DFT results

Formula & Case & Functional & Average Bader charge of Ce [e] & Average Bader charge of Zr [e] & Average Bader charge of O [e] \\
\hline
antipolar orthorhombic (Pbca) ZrO2 with Ce on 6.25% of the cation sites, with the dopants filling adjacent cation planes in turn, normal to the polar phase's c axis & stress-free, Zr30Ce2O64 cell & r2SCAN+rVV10 & 2.41 & 2.69 & -1.34 \\